Simulation summary

Ca2Ga2O5 [Ima2], +2% biaxial strain in the (001) plane, other dimensions held by r²SCAN → average electron effective mass 0.31 m_0
Sc6AlGaO2 [Fmmm], -1.5% strain applied along the [010] axis by vdW-DF-C09 → mean density of states in a window of roughly ±0.2 eV centred on E_F 0.559 states/eV per atom